DFT results

| Compound | System | Theory | Result |
|---|---|---|---|
| SiH₂(CH₃)-H with aqueous solvation | before any attack on the bond shown by the dash | ωB97M-V/SMD//B3LYP-D4 | Wiberg bond index (WBI) for the Si-H bond to the departing group 0.95; IAO charge on the central Si atom 0.82 e; leaving H atom charge (IAO) -0.17 e; HOMO level -11.282 eV; orbital energy of the possibly diffuse LUMO 1.340 eV |
| the second transition state in the aqueous cleavage of the Si-H bond of Si-H at a corner of a ten-atom cage cut from silicon and capped with H, as on a (111) face (a cluster model of silicon) by OH⁻ with N(CH3)4⁺ | 3 further explicit waters, etchant at 1 mol/L, its parts already together, associative path; at this point: Si-H breaks | ωB97M-V/SMD//B3LYP-D4 | Wiberg bond index (WBI) for the Si-H bond to the departing group 0.18; IAO charge on the central Si atom 0.53 e; leaving H atom charge (IAO) -0.44 e |